formula, symmetry, case, theory, remark, result
orthorhombic ZrVN2, Pmma, -, r²SCAN+D3(BJ), -, E_form -1.48 eV per atom
YNi6P4, P-6m2, -, rVV10, -, E_form -0.60 eV per atom
cubic In3GaP4, P-43m, -, BEEF-vdW, -, cell volume per atom 25.2 Å^3/atom
tetragonal Rh3Sn, I4/mmm, (100) in-plane biaxial strain of -3%, r2SCAN, -, mean density of states in a window of roughly ±0.2 eV centred on E_F 1.290 states/eV per atom; average v_F 2.097 10⁵ m/s; strain energy per atom 28.82 meV per atom; average in-plane stress (tensile positive) -10.74 GPa
LiNbO3-type NiPbO3, -, -, LDA, "doubtful: the cells may be in different spin or electronic states, so their differences needn't come from the stated change", mean density of states in a window of roughly ±0.2 eV centred on E_F 0.444 states/eV per atom
rhombohedral Na2LiAu3C6, R32, -, WC, doubtful: it includes the strain energy of another functional's geometry, formation energy referenced to the P-6m2 phases of LiAuC2 and NaAuC2 3.276 meV per atom
cubic PtRhSi, F-43m, -, PBEsol, -, elastic tensor component C44 56.54 GPa; isotropically averaged Drude plasma energy 7.061 eV; orientation-averaged ρλ product 9.416 10⁻¹⁶ Ω m²; Voigt-Reuss-Hill Poisson ratio ν_VRH 0.339; longitudinal wave speed c_L in a polycrystal 5.315 km/s; transverse sound velocity v_t of the polycrystalline aggregate 2.624 km/s
Au2InZn3, P-4m2, -, PBEsol, doubtful, mean density of states in a window of roughly ±0.2 eV centred on E_F 0.319 states/eV per atom
elpasolite Rb2NaAlF6, Fm-3m, -, mBJ, -, conduction-band effective mass 0.58 m_0
YScZn2, Fm-3m, -, HSE06, -, E_form -0.39 eV per atom
orthorhombic Cs3Li2I5, Imm2, -, HSE06, -, theoretical lowest direct band-gap energy E_dir 4.794 eV
monoclinic HfZrS3Te, Cm, "biaxially strained by +1.5% in the (100) plane, cell otherwise fixed", r²SCAN+D3(BJ), without LO-TO splitting, highest-frequency Γ mode without LO–TO splitting 307 cm⁻¹